crystal	symmetry	case	method	remark	result
the gas-phase insertion Al(CH3)3 + SiCl2 → Al(SiCl2CH3)(CH3)2	-	-	ωB97X-D3(BJ)	-	Hirshfeld charge on the Al in the product 0.50 e; Hirshfeld charge on the Si in the product 0.20 e
one extra Ca atom in amorphous SiC:H containing 42% H	-	charge 0, mean over cells	DFT (r2SCAN)	the glass is a bond-switching model	net spin moment (at the start of migration) 0 μB; distance from Ca to its nearest atom (at the start of migration) 2.25 Å; strain energy of the glass (at the start of migration) 3.82 eV
O(2×2)/Ru(0001) surface with hcp-site O at 1/4 ML coverage	-	surface Ru atom (bonded to H and 9 Ru, and to Si of the adsorbate; 1.2 Å below the adsorbate-free surface's top heavy atom; one of 2 alike) beside reacted SiH3 (split into SiH2 (on O and Ru) and H (on Ru)), coverage 0.99 per nm²	RPBE ΔSCF on r2SCAN+rVV10 geometries	its lab check passed, but had no case like this; other products may be lower	core-level Ru 3d5/2 binding energy (from the Fermi level, calibrated to one measured line) 279.74 eV; core-level Ru 3d5/2 binding-energy shift (relative to the substrate's own line) -0.26 eV
gaseous Fe(O2CH)⁻	-	quintet, anion of: (formato)iron	ωB97X-D3(BJ)	-	Hirshfeld charge on the Fe atom -0.40 e; Hirshfeld charge on the formato ligand -0.60 e; Hirshfeld spin population on the Fe atom 3.93; Hirshfeld spin population on the formato ligand 0.07
V_O with 2 N substituting for 2 adjacent O, near the amorphous Al2O3/amorphous InGaZnO4 interface	-	0.2 Å into the amorphous InGaZnO4 from interface 1	TASK	one site in one model; one charge is only metastable; the same calculation in HSE06 missed its lab check	transition level above valence band of amorphous InGaZnO4 (0/-1) 3.13 eV; transition level above valence band of amorphous InGaZnO4 (0/-2) 2.70 eV
free-standing single layer of BiOCl with one O atom missing	-	-	hybrid DFT (HSE06)	such sites, shapes and spins missed their lab check	net spin moment (charge +2) 0.0 μB; net spin moment (charge +1) 1 μB; net spin moment (charge 0) 0.0 μB; net spin moment (charge -1) 1 μB; net spin moment (charge -2) 0.0 μB
Si-I	-	indium-vacancy complex (InSi–VSi), charge 0, spin 1/2, about C2h symmetry, nucleus: Si with 3 Si at 2.35 to 2.38 Å and 1 In at 2.86 Å, with the most spin, mean of 2 alike	hybrid DFT (HSE06)	sensitive to the k-mesh; the isotropic part lacks core polarization	isotropic ²⁹Si hyperfine coupling a -187 MHz; axial ²⁹Si hyperfine coupling b (A∥ = a + 2b) -23.1 MHz
the reaction H2* + O* → OH* + H* on Mo/Si-terminated tetragonal MoSi2(110)	-	-	rev-vdW-DF2	not checked against measurements	reaction energy (each species adsorbed separately) 0.53 eV
TaF4* on the N-terminated ε-TaN(10-11) surface	-	-	rev-vdW-DF2	this method missed its lab check on binding energies	harmonic free energy of adsorption at 10 Pa (200 °C) -2.96 eV; harmonic free energy of adsorption at 10 Pa (300 °C) -2.66 eV; harmonic free energy of adsorption at 10 Pa (400 °C) -2.37 eV
interstitially B-doped Σ9 (221)[1-10] STGB in NiAl (structure type CsCl)	-	1.35 solute atoms per nm²	r2SCAN + Landauer transport	this method missed its lab check on pure metals' clean boundaries; a lower structure may exist; may not be converged	specific resistance added to the clean boundary's 0.13 fΩ m²; specific resistance 1.25 fΩ m²; mean electron reflection probability 56.9 %; Landauer conductance per area 0.4566 ×10¹⁵ S/m²
ferroelectric LiTaO3	R3c	hafnium substituting for tantalum (HfTa)	r2SCAN with HSE06 band edges + a polaron self-interaction correction	spin-orbit coupling matters here, and is left out; less sure for a partly filled d or f shell; the host's gap is unsure; this method missed its lab check	transition level above valence band (0/-1) 1.08 eV; transition level below conduction band (0/-1) 4.35 eV
fluorinated beta-Ga2O3(010), 11.6 F/nm²	-	ligand transfer F* + SiBr4 → Br* + SiFBr3, which hands Br to a top Ga atom (originally bonded to 3 F and 2 O), 1.37 nm² cell	ωB97M-V//r2SCAN+rVV10	not checked against measurements; the surface is metastable, as it has a lower form	adsorption energy before reaction (negative if bound) -0.86 eV; reaction energy (from the separated reactants to the separated products) -0.95 eV; reaction energy (from the separated reactants to the adsorbed products, before desorption) -1.63 eV; desorption energy of the gaseous product 0.69 eV; reaction energy (from the separated reactants to the separated products, in the surface's lowest form found) -1.12 eV
a-InGaZnO (In:Ga:Zn = 1:1:4)	-	O atom (bonded to 1 In and 3 Zn at 1.94 to 2.21 Å), defect-free, quenched sample 3	LAK on r2SCAN geometries	such values missed their lab check; a learned potential made the glass; the sign means little, as η is near 1	quadrupole coupling C_Q of ¹⁷O -2.49 MHz
gas-phase reaction Si(allyl)(NMe2)3 → Si(NMe2)3 + allyl	-	-	ωB97M-V//PBE0-D3(BJ)	not checked against measurements	bond dissociation enthalpy at 298 K 329.3 kJ/mol; Gibbs energy of reaction at 298 K and 1 bar 271 kJ/mol; Gibbs energy of reaction at 500 K and 1 bar 230 kJ/mol; Gibbs energy of reaction at 700 K and 1 bar 190 kJ/mol
amorphous Al2O3 surface with an OH density of 7.2 nm⁻²	-	reaction O-[C4H12NSi]* + MoF6 → O-MoF5* + [C4H12NSi]F at a full inhibitor layer of bis(dimethylamino)dimethylsilane (bound by SiMe2(NMe2)2 + H* → SiC4H12N* + C2H7N; 1.8 per nm²), 1.11 nm² cell	r2SCAN+rVV10	not checked against measurements; one patch of a glass that a learned potential made; the slab has a lower form	reaction energy (from the separated reactants to the adsorbed products) -1.32 eV; reaction energy (from the separated reactants to the separated products) -0.62 eV
RhCl(CO)2 adsorbed on Si-terminated MnP-type RhSi(011) (axes b < a < c)	-	-	rev-vdW-DF2	-	zero-point energy change on adsorption -0.01 eV; net Bader charge on the adsorbate -1.23 e; work function change on adsorption (one adsorbate per 1.58 nm²) 0.46 eV; highest harmonic wavenumber of the adsorbate 1851 cm-1